Within r2SCAN+rVV10, amorphous Ta-Al-Hf-O (cation ratio Ta:Al:Hf = 59:22:19) (remark: a learned potential made the glass) is found to have a ρ of 7.227 g cm⁻³, a Young's modulus of 108.178 GPa, a mean coordination of the cations of 5.578, a bond length averaged over all bonds of 1.964 Å and an energy of formation from the elements of -3.173 eV per atom. Within r2SCAN with HSE06's shift, amorphous Si22.5Al18.4O31.9N27.2 (remark: a learned potential made the glass) is found to have a calculated Eg (Tauc) of 5.169 eV and a refractive index n at λ = 633 nm of 1.797.